Simulation summary

Ta₃TiV₂Cu₂ [#25] | BEEF-vdW | density of states within about 0.4 eV of the Fermi energy: 1.177 states/eV per atom | spin polarisation near the Fermi level: 4.91 % | largest atomic spin magnetic moment: 0.386 Bohr magnetons | ΔH_mix relative to Ti₂VCu (P42/mmc) and Ta₂VCu (P42/mmc): -11.64 meV/atom
Pt₂SSe₂Te [#156] | RPA@r2SCAN | heat of formation: -0.37 eV per atom